{"compound": "ordered Mg0.5Cd0.5S", "space_group": "P3m1", "system": "uniaxial strain ε = -3% along [1-100]", "method": "CHGNet 0.3.0+D3(BJ) (machine-learned potential)", "lowest zone-centre optic mode frequency (negative when imaginary) [1/cm]": 31.66}